First-principles data

ωB97M-V/C-PCM//B3LYP-D4 predicts that the wet-etch reaction in which aqueous HF2⁻ breaks the Si-Si bond of silicon modeled as a Si(OH)3-SiH3 cluster (1 further explicit water, etchant at 1 mol/L, associative path) (remark: this method missed its lab check; with so few waters the separated reactants lie too high, so the etchant seems too reactive) has a maximum Gibbs energy rise from the reactants or any minimum to a later transition state at 25 °C of 44.3 kJ/mol and a common logarithm of the transition-state theory (TST) rate per bond per second in 1 molar etchant at 25 °C of 5.0.